Compound	Space group	System	Theory	Result	measured
HfO2	P42/nmc	(100) surface, 10.8 Å film	optB88-vdW	electron affinity χ 2.27 eV	HfO2 (phase not stated): electron affinity 2.5 eV
Ti-W compound Ti2W3	C2/m	(100) surface, 6.4 Å thick layer	GGA-PBE	WF 3.96 eV	-